Computed values

With r2SCAN with spin–orbit coupling, we obtain for MoBi14O24 in I4/m a r2SCAN band gap with spin-orbit coupling of 0.28 eV.
Calculations on Rb2CsAs in P63/mmc with r2SCAN with spin–orbit coupling yield a r2SCAN band gap with spin-orbit coupling of 0.10 eV.
With r2SCAN with spin–orbit coupling, we obtain for HgSrBr4 in I41/a a r2SCAN band gap with spin-orbit coupling of 2.51 eV.
Calculations on N2H8PO3F in Pna21 with r2SCAN with spin–orbit coupling yield a r2SCAN band gap with spin-orbit coupling of 5.45 eV.
Calculations on NaPbBiS3 in P21/m with r2SCAN with spin–orbit coupling yield a r2SCAN band gap with spin-orbit coupling of 0.86 eV.
With r2SCAN with spin–orbit coupling, we obtain for HfAg3RbSe4 in P-43m a r2SCAN band gap with spin-orbit coupling of 1.49 eV.
Calculations on VCaNaO4 in Cmcm with r2SCAN with spin–orbit coupling yield a r2SCAN band gap with spin-orbit coupling of 4.14 eV.
Calculations on AuRbF6 in R-3m with r2SCAN with spin–orbit coupling yield a r2SCAN band gap with spin-orbit coupling of 2.78 eV.
Calculations on Rh3TeBr7 in P3m1 with r2SCAN with spin–orbit coupling yield a r2SCAN band gap with spin-orbit coupling of 1.21 eV.
Calculations on LiSb3O4Br2 in Amm2 with r2SCAN with spin–orbit coupling yield a r2SCAN band gap with spin-orbit coupling of 1.93 eV.
With r2SCAN with spin–orbit coupling, we obtain for Rb2(C6HO4Cl2)2(C6H2O4Cl2)·6H2O in P-1 a r2SCAN band gap with spin-orbit coupling of 1.41 eV.
With r2SCAN with spin–orbit coupling, we obtain for FeAs4 in C2/m a r2SCAN band gap with spin-orbit coupling of 0.22 eV.
With r2SCAN with spin–orbit coupling, we obtain for lisitsynite (KSi2BO6) a r2SCAN band gap with spin-orbit coupling of 6.19 eV.
With r2SCAN with spin–orbit coupling, we obtain for Lu2BaSi3O10 in P21/m a r2SCAN band gap with spin-orbit coupling of 5.45 eV.
Calculations on PdSe2Cl2 in C2/m with r2SCAN with spin–orbit coupling yield a r2SCAN band gap with spin-orbit coupling of 0.28 eV.
With r2SCAN with spin–orbit coupling, we obtain for Na2SnTeO6 in P-31c a r2SCAN band gap with spin-orbit coupling of 3.21 eV.